Simulation summary

We ran r2SCAN on MnV2RuO6 [R3] and found that its density of states within about 0.2 eV of the Fermi level is 0.466 states/eV per atom, its spin polarisation near the Fermi level is 100 % and its largest spin moment on one atom is 4.002 μB.

We ran PBE on TiNbN2 [P4/mmm] (-0.8% biaxial strain in the (001) plane) and found that its density of states within about 0.2 eV of the Fermi level is 0.453 states/eV per atom and its mean Fermi velocity is 7.916 10⁵ m/s.

We ran rev-vdW-DF2 on copper aluminum selenide (CuAlSe₂) [Amm2] (under biaxial strain of +2% in the (001) plane) and found that its density of states within about 0.2 eV of the Fermi level is 0.223 states/eV per atom, its mean Fermi velocity is 7.938 10⁵ m/s, its energy relative to the unstrained cell is 9.041 meV/atom and its mean in-plane stress, positive in tension is 3.389 GPa.

We ran PBEsol on yttrium monoselenide (YSe) [Fm3̄m] (at the lattice parameters of YS) and found that its density of states within about 0.2 eV of the Fermi level is 0.416 states/eV per atom, its mean Fermi velocity is 9.733 10⁵ m/s, its Drude plasma energy (mean over directions) is 7.224 eV and its resistivity times mean free path, ρλ (mean over directions) is 9.525 10⁻¹⁶ Ω m².

We ran PBE on tetragonal BaNi2As2 [I4/mmm] (at 1.5 GPa) and found that its density of states within about 0.2 eV of the Fermi level is 0.771 states/eV per atom.

We ran PBEsol+U on VCoSr₂O₆ [P4/mmm] and found that its density of states within about 0.2 eV of the Fermi level is 0.105 states/eV per atom, its spin polarisation near the Fermi level is 70.74 % and its largest spin moment on one atom is 2.023 μB.

When Ni₂Pd₃Co [Amm2] is calculated with WC, the density of states within about 0.2 eV of the Fermi level is 1.456 states/eV per atom, the spin polarisation near the Fermi level is -77.99 % and the largest spin moment on one atom is 2.013 μB.

When Y2CrN2O2 [P-6m2] (at 3 GPa) is calculated with PBEsol, the density of states within about 0.2 eV of the Fermi level is 0.127 states/eV per atom, the spin polarisation near the Fermi level is 11.14 % and the largest spin moment on one atom is 1.585 μB.

When NiMoSi [F4̄3m] (at the lattice parameters of NbNiSi) is calculated with PBEsol, the density of states within about 0.2 eV of the Fermi level is 1.013 states/eV per atom, the mean Fermi velocity is 1.995 10⁵ m/s, the spin polarisation near the Fermi level is 22.02 %, the shear modulus (Hill average) is 43.28 GPa, the Young's modulus (Hill average) is 119.4 GPa and the elastic constant C11 is 216.1 GPa.

When D022 TiAl3 [I4/mmm] is calculated with LDA, the density of states within about 0.2 eV of the Fermi level is 0.413 states/eV per atom, the mean Fermi velocity is 4.769 10⁵ m/s and the energy relative to the C2/m structure is -266.3 meV/atom.

We ran PBEsol on hexagonal tungsten mononitride [P6̄m2] (under biaxial strain of -1.5% in the (112̄0) plane) and found that its density of states within about 0.2 eV of the Fermi level is 0.477 states/eV per atom, its mean Fermi velocity is 7.383 10⁵ m/s, its energy relative to the unstrained cell is 12.00 meV/atom and its mean in-plane stress, positive in tension is -12.90 GPa.

When Sn₂Cu₃Ni₃ [Pmm2] (uniaxial strain ε = +3.6% along [001]) is calculated with PBE, the density of states within about 0.2 eV of the Fermi level is 0.575 states/eV per atom, the energy relative to the unstrained cell is 4.371 meV/atom and the uniaxial stress, positive in tension is 2.753 GPa.

We ran LDA (VWN) on B2 CoFe [Pm-3m] and found that its density of states within about 0.2 eV of the Fermi level is 0.818 states/eV per atom, its spin polarisation near the Fermi level is -66.63 % and its largest spin moment on one atom is 2.663 μB. Experiment gives CoFe (Pm-3m) an ordered moment of 2.9 μB (for Fe).

We ran LAK on LiHfTeSe [R3m] (at a pressure of 8 GPa) and found that its density of states within about 0.2 eV of the Fermi level is 0.352 states/eV per atom and its mean Fermi velocity is 5.922 10⁵ m/s.

When WTi [Pm3̄m] (uniaxial strain ε = -1.2% along [111]) is calculated with PBEsol, the density of states within about 0.2 eV of the Fermi level is 1.608 states/eV per atom, the mean Fermi velocity is 4.609 10⁵ m/s, the energy relative to the unstrained cell is 0.982 meV/atom and the uniaxial stress, positive in tension is -1.699 GPa.

We ran r2SCAN on Ti4CN3 [C2/m] (+1.6% uniaxial strain along [100]) and found that its density of states within about 0.2 eV of the Fermi level is 0.349 states/eV per atom.

We ran LDA on HgMnTe2 [P-3m1] (on the lattice of CdMnTe2) and found that its density of states within about 0.2 eV of the Fermi level is 0.613 states/eV per atom, its mean Fermi velocity is 4.894 10⁵ m/s, its spin polarisation near the Fermi level is 16.45 % and its largest spin moment on one atom is 4.094 μB.

When CoPdOTe [R3m] is calculated with PBEsol, the density of states within about 0.2 eV of the Fermi level is 0.665 states/eV per atom, the mean Fermi velocity is 3.097 10⁵ m/s, the spin polarisation near the Fermi level is -25.38 % and the largest spin moment on one atom is 1.950 μB.

When GeMo₂SnTe₆ [R3] (under biaxial strain of -1.5% in the (0001) plane) is calculated with r2SCAN, the density of states within about 0.2 eV of the Fermi level is 0.453 states/eV per atom, the spin polarisation near the Fermi level is 66.92 % and the largest spin moment on one atom is 2.215 μB.

When rocksalt columbium carbide is calculated with PBEsol, the density of states within about 0.2 eV of the Fermi level is 0.369 states/eV per atom and the mean Fermi velocity is 8.072 10⁵ m/s.

We ran PW91 on WMo [Cmme] (-1.5% biaxial strain in the (001) plane) and found that its density of states within about 0.2 eV of the Fermi level is 0.556 states/eV per atom and its mean Fermi velocity is 7.452 10⁵ m/s.

When NiBaSTe [Pmm2] is calculated with PBE, the density of states within about 0.2 eV of the Fermi level is 0.586 states/eV per atom.

When titanium monoarsenide (TiAs) [Fm3̄m] (under biaxial strain of -1.5% in the (001) plane) is calculated with r2SCAN, the density of states within about 0.2 eV of the Fermi level is 0.734 states/eV per atom, the mean Fermi velocity is 4.645 10⁵ m/s, the energy relative to the unstrained cell is 8.716 meV/atom and the mean in-plane stress, positive in tension is -5.246 GPa.

When Al2Se2Te [R-3m] (on the lattice of Ga2Se2Te) is calculated with PBE+D3(BJ), the density of states within about 0.2 eV of the Fermi level is 0.174 states/eV per atom.